DFT results

When a surface Ru atom (bonded to H and 9 Ru; level with the adsorbate-free surface's top heavy atom) beside intact adsorbed SiH2(NHtBu)2 on pristine ruthenium (0001) substrate (0.63 nm⁻² coverage) is calculated with r²SCAN ΔSCF on r²SCAN+rVV10 geometries (remark: its lab check passed, but had no case like this; at best metastable, as a reacted form is lower), the Ru 3d5/2 BE (vs. EF, one-point calibration to experiment) is 279.66 eV, the ΔBE(Ru 3d5/2) vs. the substrate peak is -0.33 eV, the Ru 3d5/2 initial-state shift vs. the substrate line is -0.27 eV and the relaxation contribution to the Ru 3d5/2 chemical shift with respect to the substrate peak is -0.06 eV.